* pristine AlN(10-10), etch step *NH2 + *NH → *N + NH3(g) (NH3 forming from NH2 and a neighbouring NH; once the site has reacted with 3 HBr), 0.93 nm² surface cell: r2SCAN+rVV10 (remark: not checked against measurements; the initial surface may have a lower form) E_act 3.14 eV, reverse barrier height measured from the adsorbed product state 0.30 eV
* α-cristobalite SiO2(101) with 4.9 NH2 per nm², etch step (*O)3Si(OH) + H2O(g) + H2O(g) → (*O)2Si(OH)2 + *OH + H2O(g) (H2O breaking the Si-O back bond, with a second H2O as the proton's relay), 1.63 nm² cell: RPBE//r2SCAN+rVV10 (remark: not checked against measurements; a better way to the gas may need less; the surface is metastable, as it has a lower form) desorption energy of the gas-phase product 0.00 eV
* elementary step CH3OH* → CH2OH* + H* over Mo(321) in the presence of 1.2 adsorbed PhEt molecules per nm², 1.67 nm² cell, PhEt: ethylbenzene: r2SCAN+rVV10//rev-vdW-DF2 (remark: the same calculation in rev-vdW-DF2 missed its lab check on clean surfaces' barriers; any barrier to entering the layer is left out) apparent activation energy relative to the gas-phase reactant -0.37 eV
* ordered Ga0.25Al0.75P in P-43m, No. 215, H replacing P, atomically ordered alloy, each species in equilibrium with its pure elemental phase: rev-vdW-DF2 with HSE06 band edges (remark: not checked against measurements) formation energy ΔEf with the Fermi level at the center of the bandgap 3.24 eV, equilibrium charge state for a mid-gap Fermi level 0.00 e
* IrO2 in P42/mnm, Au migration by the vacancy mechanism, on Ir's site, paired with a vacancy of Ir: r2SCAN (remark: not checked against measurements; a structure wasn't relaxed in its final electronic state) solute–vacancy binding energy (positive = attractive) 0.18 eV
* platinum dialuminide in Fm-3m, No. 225, Ge replacing Al, rich limits from the elemental reference phases or the onset of spontaneous vacancy formation, neglecting secondary compound phases: RPBE on r2SCAN geometries (remark: not checked against measurements) defect formation energy of dissolved Ge, Pt-rich chemical potentials, bulk Ge reference -0.60 eV, defect formation energy of dissolved Ge, Al-rich chemical potentials, bulk Ge reference 0.72 eV
* ZrSiO4 in I41/amd, P on Si's site next to a vacancy of Si, charge -3, atom: O with 2 Zr at 1.91 to 1.99 Å, 1.8 Å from the defect: PBEsol ΔSCF on r2SCAN geometries (remark: such values missed their lab check) O 1s binding energy shift with respect to the pristine bulk -2.85 eV
* a-In–Ga–Zn–O with cation ratio In:Ga:Zn = 2:3:1, In atom (bonded to 6 O; 3.89 Å from the defect) at interstitial H (charge -1; as H on metal; nearest metals Zn at 1.6 Å, Zn at 1.8 Å, In at 2.6 Å, Ga at 3.1 Å and Ga at 3.4 Å): LAK on r2SCAN geometries (remark: such values missed their lab check, which had only other elements; a learned potential made the glass; usually not the lowest form at this charge; includes a lasting rearrangement of the glass) quadrupole coupling constant C_Q of ¹¹⁵In -90 MHz
* amorphous In-Ga oxide (In:Ga = 1:2), Ga atom (bonded to 4 O; 2.88 Å from the defect) at interstitial H (charge +1; as a hydroxyl; nearest metals Ga at 2.4 Å, Ga at 2.5 Å, In at 2.6 Å, Ga at 2.9 Å and In at 3.3 Å): r2SCAN (remark: not checked against measurements; a learned potential made the glass; includes a lasting rearrangement of the glass; without the cell's charged background, about 0.2 eV higher per unit of positive charge; with the core hole its sign may differ) Ga 1s binding energy shift in the initial-state approximation, relative to the Ga mean in the pristine film -0.16 eV, Ga 1s binding energy shift without final-state effects, relative to the same atom in the absence of the defect -0.07 eV
* Pr-doped Pbcn HfO2 (6.25 cat.% Pr) with compensating O vacancies on 1.56% of O sites, zero pressure, one Hf30Pr2O63 SQS: PBEsol (remark: not checked against measurements) short lattice constant of the pseudocubic cell 4.969 Å, intermediate pseudo-cubic cell parameter 5.207 Å, longest pseudocubic axis 5.657 Å
* reaction Co(CH3CH(CH2)CH3)(tmeda)Cl* + H* → Co(tmeda)Cl* + CH3CH(CH3)CH3* on Al/Co-terminated CoAl(110), tmeda: tetramethylethylenediamine: harmonic transition-state theory on rev-vdW-DF2 (remark: this method missed its lab check on barriers; a bond is so stretched that an adsorbate may be little more than its pieces; the program warned about an electronic state; the barrier may be far too high, as the path may not begin at the reactant's lowest pose; the path may not begin at the reactant's pose) log₁₀(k1/s⁻¹), forward step, per site with θ = 1 for each adsorbed reactant, T = 200 °C 1.8, log₁₀(k1/s⁻¹), forward step, per site with θ = 1 for each adsorbed reactant, T = 300 °C 3.8, log₁₀(k1/s⁻¹), forward step, per site with θ = 1 for each adsorbed reactant, T = 400 °C 5.2
* tantalum nitride in P-62m, No. 189, Ga replacing N: PBEsol on r2SCAN geometries (remark: not checked against measurements; may not be converged with the cell's size) solution energy of Ga relative to bulk Ga and N2 7.82 eV